Computed values

Ge3C (space group P-3m1) / PET-MAD-S 1.6 (machine-learned potential) / formation energy from the elements: 1.0 eV/atom
Pt3SSe4Te (space group Cm) / GGA-PBE (remark: doubtful: it includes the strain energy of another functional's geometry) / formation energy from the elements: -0.1 eV/atom
AgCuSn2 (space group P3m1) / r²SCAN (remark: doubtful: it includes the strain energy of another functional's geometry) / formation energy from the elements: 0.3 eV/atom
ZrMo5N6 (space group C2/m) / GGA-PBE / formation energy from the elements: -0.6 eV/atom
In3BN4 (space group P3m1) / GGA-PBEsol / formation energy from the elements: 0.1 eV/atom
SnGeC3 (space group R3m) / GGA-PBEsol / formation energy from the elements: 1.0 eV/atom
TaW (space group P2/m) / PET-OMAD-S (machine-learned potential) / formation energy from the elements: 0.0 eV/atom
KLaSnRuO6 (space group F-43m) / vdW-DF-cx (remark: doubtful: it includes the strain energy of another functional's geometry) / formation energy from the elements: -2.0 eV/atom
CoAgAl2 (space group P4/mmm), spins ferromagnetic / GGA-PBEsol / formation energy from the elements: -0.3 eV/atom
GeSiCSn (space group R3m) / LDA / formation energy from the elements: 0.5 eV/atom
AlBC (space group P-6m2) / MACE-MPA-0 (machine-learned potential) / formation energy from the elements: 0.2 eV/atom
Mg3SnSe2Te2 (space group Pmmm) / r²SCAN / formation energy from the elements: -0.9 eV/atom
MgGaB2C2 (space group Pmm2) / GGA-PBEsol / formation energy from the elements: 0.2 eV/atom
PtCuAl2 (space group Cm) / GGA-PBE / formation energy from the elements: -0.6 eV/atom
NaBiSn2O6 (space group P4/mmm) / SevenNet-0+D3(BJ) (machine-learned potential) / formation energy from the elements: -1.6 eV/atom
wurtzite ZnSe (space group P63mc) / LDA / formation energy from the elements: -0.6 eV/atom [observed: ZnSe (F-43m): formation enthalpy -163 kJ/mol (298 K)]